Calculated properties

| Crystal | Space group | Case | Method | Remark | Result |
|---|---|---|---|---|---|
| NiAgAl2(11-20) slab | No. 166 | 7.0 Å film | DFT-PBE | - | density of states within about 0.2 eV of the Fermi level 0.611 states/eV per atom |
| Al3Ag | - | (111)-cut slab, about 9 Å thick, with In for the outermost Ag | DFT-PBEsol | doubtful | density of states within about 0.2 eV of the Fermi level 0.442 states/eV per atom |
| Ti4CN | No. 119 | - | DFT-PBEsol | - | density of states within about 0.2 eV of the Fermi level 0.522 states/eV per atom |
| AuIn4(100) slab | No. 12 | 9.2 Å film | r2SCAN+rVV10 | - | density of states within about 0.2 eV of the Fermi level 0.407 states/eV per atom |
| rock-salt indium nitride(001) slab | - | 18.6 Å film | WC | - | density of states within about 0.2 eV of the Fermi level 0.164 states/eV per atom |
| TiCu2Al(110) slab | No. 99 | 6.2 Å film | DFT-PBE | - | density of states within about 0.2 eV of the Fermi level 0.799 states/eV per atom |
| TiN (titanium nitride) | - | (001)-oriented surface, 19.1 Å film | DFT-PBEsol | - | density of states within about 0.2 eV of the Fermi level 0.413 states/eV per atom |
| PtNiGeSi(100) slab | No. 31 | 7.1 Å film | DFT-PBE | - | density of states within about 0.2 eV of the Fermi level 0.488 states/eV per atom |
| Ni3Sn4(001) slab | No. 12 | 5.1 Å film | DFT-PBE | - | density of states within about 0.2 eV of the Fermi level 0.746 states/eV per atom |
| CrB-type YGe(010) slab | No. 63 | 16.1 Å film | PW91 | - | density of states within about 0.2 eV of the Fermi level 0.579 states/eV per atom |
| LaPd2Ge2 | I4/mmm | (100) surface, 4.3 Å film | DFT-PBE | - | density of states within about 0.2 eV of the Fermi level 0.833 states/eV per atom |
| CoPt2Ni | No. 47 | - | PW91 | - | density of states within about 0.2 eV of the Fermi level 1.116 states/eV per atom; mean Fermi velocity 3.265 10⁵ m/s; spin polarisation near the Fermi level -55.57 %; largest spin moment on one atom 1.929 μB |
| FeCoMn2 | No. 216 | - | r2SCAN+rVV10 | - | density of states within about 0.2 eV of the Fermi level 0.789 states/eV per atom; mean Fermi velocity 3.153 10⁵ m/s; spin polarisation near the Fermi level -60.90 %; largest spin moment on one atom 3.685 μB |
| Co3Ni2Si10(001) slab | No. 12 | 8.0 Å film | DFT-r2SCAN | - | density of states within about 0.2 eV of the Fermi level 0.466 states/eV per atom |
| RuCoNiCu | No. 119 | - | DFT-r2SCAN | - | density of states within about 0.2 eV of the Fermi level 1.265 states/eV per atom; mean Fermi velocity 2.224 10⁵ m/s |
| Pt2Ga3(0001) slab | No. 164 | 20.9 Å film | DFT-PBE | - | density of states within about 0.2 eV of the Fermi level 0.224 states/eV per atom |
| FeMn | Pm-3m | (110) surface, 5.9 Å film | DFT-r2SCAN | doubtful: the cells may differ in a second way, such as a distortion that only some of them made, so their differences needn't come from the stated change | density of states within about 0.2 eV of the Fermi level 0.918 states/eV per atom |
| MgLaAuAl(110) slab | No. 216 | 7.6 Å film | optB88-vdW | - | density of states within about 0.2 eV of the Fermi level 0.773 states/eV per atom |
| Ba2N (dibarium nitride) | No. 166 | (11-20)-oriented surface, 9.9 Å film | DFT-PBEsol | - | density of states within about 0.2 eV of the Fermi level 0.449 states/eV per atom |
| CoCu2(001) slab | No. 139 | 16.5 Å film | DFT-PBEsol | - | density of states within about 0.2 eV of the Fermi level 0.865 states/eV per atom; spin polarisation near the Fermi level -61.71 %; largest spin moment on one atom 1.620 μB |
| Si3C2Ge | P3m1 | (11-20) surface, 9.8 Å film | DFT-PBEsol | - | density of states within about 0.2 eV of the Fermi level 0.079 states/eV per atom |
| CoI2 (cobalt(II) iodide) | No. 164 | free-standing 2D crystal, 2 layers | DFT (LDA) | - | density of states within about 0.2 eV of the Fermi level 0.915 states/eV per atom; spin polarisation near the Fermi level 90.51 %; largest spin moment on one atom 0.844 μB |
| ZrGe | Pnma | - | DFT-PBE | - | density of states within about 0.2 eV of the Fermi level 0.227 states/eV per atom |
| NiSi (nickel monosilicide) | - | (001)-cut slab, about 8 Å thick | DFT-PBE | doubtful | density of states within about 0.2 eV of the Fermi level 0.504 states/eV per atom |